We ran GGA-PBEsol on Ba<sub>2</sub>Pb<sub>6</sub>Se<sub>5</sub>S<sub>3</sub> (I4/mmm) (remark: doubtful: the cell and its end members may not have kept one structure) and found that its excess enthalpy over a mechanical mixture of P4/mmm BaPb<sub>3</sub>S<sub>4</sub> and P4/mmm BaPb<sub>3</sub>Se<sub>4</sub> is 11.69 meV atom⁻¹.